Calculated properties

According to r2SCAN, a Ga atom (with a share of the trapped electrons; neighbours O at 1.91, 1.92 and 1.94 Å; nearest metal Zn at 2.51 Å; 1.72 Å from the defect) at an O vacancy holding one H (charge -1; as H on metal; the missing O was bonded to 1 Ga and 2 Zn; nearest metals Zn at 1.6 Å, Ga at 1.7 Å, Zn at 2.1 Å, Zn at 2.8 Å and Zn at 3.7 Å) in amorphous InGaZnO4 of low density (5.24 g/cm³) (remark: such values missed their lab check; a learned potential made the glass; it may ionize in a larger cell; metals trap two of the electrons, and in HSE06 such forms are almost never as stable as charge +1) has a ⁷¹Ga quadrupole coupling constant (C_Q) of -18.3 MHz and an asymmetry parameter of the nuclear quadrupole interaction of 0.64.